Computed values

Task: estimate the HSE result for Ga5AgSeS7 (#160).
Answer: computed VBM–CBM gap 1.09 eV

Task: estimate the GGA-PBEsol result for ordered Zn0.25Hg0.75Se0.5Te0.5 (#35).
Answer: computed VBM–CBM gap 0.00 eV

Q: What does r²SCAN+rVV10 give for ordered Sn0.5Ge0.5S0.5Te0.5 (#6) (under uniaxial strain of +3% in the [010] direction, other dimensions fixed)?
A: The computed VBM–CBM gap is 0.77 eV.

Q: What does HSE06+D3 give for C12Cl8N4S2 (#12)?
A: The computed VBM–CBM gap is 1.10 eV.

Q: What does r²SCAN give for RhCo2Pt2 (#12)?
A: The computed VBM–CBM gap is 0.00 eV.

Task: estimate the GGA-PBEsol result for Na2O (Fd-3m) (-1% biaxial strain in the (111) plane).
Answer: computed VBM–CBM gap 1.27 eV

Q: What does HSE give for Cd2LuSbO6 (#12) (at the lattice parameters of Ca2LuSbO6)?
A: The computed VBM–CBM gap is 2.98 eV.

Q: What does GGA-PBEsol give for Ca6Cd2N (Fm-3m)?
A: The computed VBM–CBM gap is 0.00 eV.